Calculated properties

1. Si, Nb interstitial, net charge +2, spin state S = 3/2, defect symmetry ~Td: r2SCAN on HSE06 geometries (remark: sensitive to the k-mesh) sum of Nb atomic spin populations 1.07 electrons, sum of Si atomic spin populations 1.93 electrons